Computed values

| crystal | symmetry | case | method | remark | result |
|---|---|---|---|---|---|
| clean (110) surface of molybdenum | - | F atom (bonded to C) of intact adsorbed CF3, adsorbate coverage of 0.89 per nm² | r2SCAN+rVV10 | - | F-C bond distance 1.33 Å; vertical position with respect to the top non-H surface atom prior to adsorption 3.1 Å |
| gas-phase formation of Sn(C2H5)3(CH3) and Zn(C2H5)(CH3) from Sn(C2H5)2(CH3)2 and Zn(C2H5)2 via ligand exchange | - | - | ωB97M-V//ωB97X-D3(BJ) | not checked against measurements | enthalpy of reaction at 298 K -9.2 kJ mol⁻¹; Δ_rG(100 °C, 1 bar) -7.9 kJ mol⁻¹; Δ_rG(200 °C, 1 bar) -7.5 kJ mol⁻¹; Δ_rG(300 °C, 1 bar) -7.0 kJ mol⁻¹; Δ_rG(400 °C, 1 bar) -6.6 kJ mol⁻¹ |
| SiC | F-43m | constant hydrostatic P = 8 GPa, tension ∥ [100], other σ_ij relaxed, σ and ε referenced to the state under P alone | r2SCAN meta-GGA | - | lateral strain in the [010] direction at 30% elongation -2.7 %; lateral strain in the [010] direction at 32.5% elongation -2.4 %; lateral strain in the [010] direction at 35% elongation -2.7 %; lateral strain in the [010] direction at 37.5% elongation -2.9 %; lateral strain in the [010] direction at 40% elongation -3.6 % |
| α-cristobalite SiO2(101) with 4.9 single silanols per nm² | - | band of the Si-O stretch of OH bonded to Si (2 modes per cell) at the reacting site after the step O-MoCl4* + H2O → O-MoCl3(OH)* + HCl (earlier: MoCl5 binds at O-H and loses Cl as HCl), 1.6 nm² cell | DFT (PBEsol) | such values missed their lab check in r2SCAN+rVV10; the product may have lower forms | ω_harm (intensity-weighted mean) 905 cm^-1 |
| amorphous In-Ga-Zn oxide (In:Ga:Zn = 3:2:1) | - | O atom (bonded to 3 In and 1 Ga; 3.54 Å from the defect) at an O vacancy holding one H (charge +1; as H on metal; the missing O was bonded to 3 In and 1 Ga; nearest metals In at 2.1 Å, In at 2.3 Å, In at 2.3 Å, Ga at 2.4 Å and Ga at 3.7 Å) | LAK on r2SCAN geometries | such values missed their lab check; a learned potential made the glass | oxygen-17 quadrupolar coupling C_Q 4.53 MHz |
| indium zinc oxide (amorphous, 1 In per 3 Zn) | - | Zn atom (neighbours O at 1.86, 1.94, 1.97 and 2.06 Å; nearest metal In at 2.96 Å; 2.44 Å from the defect) at interstitial H (charge +1; as a hydroxyl; nearest metals Zn at 2.4 Å, Zn at 2.4 Å, Zn at 2.6 Å, Zn at 2.6 Å and In at 2.6 Å) | r2SCAN meta-GGA | such values missed their lab check; a learned potential made the glass | zinc-67 quadrupolar coupling C_Q 24.9 MHz; quadrupolar asymmetry parameter η_Q 0.68 |
| Si vacancy defect near the (001) Si/Al2O3 interface | - | in Si, 4.6 Å from interface 1 (upper Si(001) face in contact with Al2O3), site coordinated by 4 Si | TASK | one site in one model; a metastable level in HSE06; a nearby site is lower; a lower state of another sort isn't counted; includes a wider rearrangement of the stack; not converged with the cell's size; the same calculation in HSE06 missed its lab check | E_t − E_v (0/-1), Si 0.81 eV |
| isolated slab with 6 metal-atom layers built from bulk P42/nmc ZrO2 in the (110) orientation | - | hkl in the 3.6 × 3.6 × 5.2 Å cell setting, 2 HF/26 Å² adsorbed on each face | r2SCAN on r2SCAN+rVV10 geometries | not checked against measurements; it may have no barrier to the lower form; only metastable | surface energy γ (mean of both faces, relative to the crystal and free HF at 0 K) -1.08 J m⁻²; E_rel w.r.t. monoclinic P21/c bulk and HF(g) at 0 K -218.0 meV per cation |
| interstitial H in amorphous In-Mg oxide (In:Mg = 5:1) | - | 145-atom sample no. 3 | r2SCAN meta-GGA | a learned potential made the glass; the activation energy is too high, to judge by measurements on In-Ga-Zn oxides | percolation barrier for migration, referenced to the deepest site, charge +1 1.27 eV |
| indium gallium oxide (amorphous, 1 In per 2 Ga) | - | O atom (of a hydroxyl; neighbours Ga at 1.91 Å (which has 5 O), Ga at 2.07 Å (5 O), In at 2.31 Å (6 O); H at 1.003 Å; 1.0 Å from the defect) at interstitial H (charge +1; as a hydroxyl; nearest metals Ga at 2.3 Å, Ga at 2.5 Å, Ga at 2.6 Å, In at 2.8 Å and In at 2.9 Å), 1 eV broadening applied, energy calibrant: measured ZnO peak | r2SCAN with half a core hole | such values missed their lab check; a learned potential made the glass | rising-edge energy at 0.25 Mb in the O K-edge absorption spectrum 534.68 eV; absorption-weighted mean photon energy ⟨E⟩ at the O K edge from 528 to 548 eV 540.59 eV; O K-edge NEXAFS peak position (1st of 2) 538.6 eV; energy of the 2nd of 2 maxima in the oxygen K-edge X-ray absorption spectrum 540.4 eV |
| zinc-blende GaAs | F-43m | substitutional O on the As site complexed with an As-site vacancy (OAs–VAs), N↑ − N↓ equivalent to 0 μB at q = +2 and 1 μB at q = +1, higher-lying local minimum at q = +2 | HSE06 hybrid DFT | one charge is never the lowest (negative U) | (+2/+1) charge transition level above the VBM 0.44 eV; (+2/+1) charge transition level below the CBM 0.91 eV |
| bare m-HfO2(001) surface | - | C atom (bonded to H, 2 C and Ru, and to Hf of the surface; one of 2 alike) of intact adsorbed RuCp2, adsorbate coverage of 0.95 per nm² | r2SCAN on r2SCAN+rVV10 geometries | the surface is metastable, as it has a lower form; a bond of the surface opens | ground-state Bader charge of C -0.29 e; final-state Bader charge of C, including the core-hole charge -1.28 e; adsorbate Bader electron gain in the core-hole state (overstates charge transfer) 0.11; initial-state C 1s CLS range over like atoms (max − min) 0.07 eV |
| zinc-blende GaP | F-43m | Si on Ga's site next to interstitial H, charge +1, spin 1/2, about C3v symmetry, nucleus: P with 4 Ga at 2.34 to 2.36 Å, 3.56 Å from the atom with the most spin, mean of 3 alike | r2SCAN on HSE06 geometries | this charge is never the stable one; the isotropic part lacks core polarization | ³¹P isotropic hyperfine interaction a_iso 34.0 MHz; dipolar ³¹P hyperfine coupling T (A∥ = A_iso + 2T) 3.80 MHz |
| rutile GeO2 (P42/mnm) doped with Hf on 4.17% of the Ge sites (1.5×10²¹ cm⁻³) | - | regularly spaced neutral dopants, constrained to the pristine r2SCAN cell, no SO coupling | TASK on r2SCAN geometries | not checked against measurements | average energy of the second-lowest Hf d state in the conduction band above the valence-band edge 6.39 eV; second-lowest Hf d conduction-band level bottom above the VBM 6.12 eV; maximum energy of the second-lowest Hf d level within the conduction band above the VBM 6.70 eV; filling of the second-lowest hafnium d level in the conduction band 0.0 %; share on Hf of the second-lowest Hf d level in the conduction band 35 % |
| Ge(100)-(2×1) with 0.5 ML OH and 0.5 ML H, one of each per dimer, every OH on the same side of the dimer row | - | reaction O-H* + AlMe2(OiPr) → O-AlMe(OiPr)* + CH4 (first ligand exchange), A = 1.28 nm² per surface cell | r2SCAN+rVV10 | - | zero-point energy correction to the activation energy from the adsorbed state -0.13 eV; ZPE correction to the transition state energy, referenced to the separated reactants -0.07 eV; zero-point correction to E_ads before reaction 0.06 eV; zero-point vibrational energy (ZPVE) correction to the reaction energy between separated reactants and separated products 0.01 eV |
| indium zinc oxide (amorphous, 1 In per 2 Zn) | - | In atom (bonded to 4 O; to 5 O without the defect; 2.70 Å from the defect) at an O vacancy (charge 0; the missing O was bonded to 2 In and 2 Zn; nearest metals In at 1.8 Å, Zn at 1.8 Å, Zn at 2.5 Å, In at 2.7 Å and Zn at 3.1 Å) | HSE06 on r2SCAN geometries | such values missed their lab check, which had only other elements; a learned potential made the glass | ¹¹⁵In quadrupolar coupling constant C_Q -108 MHz |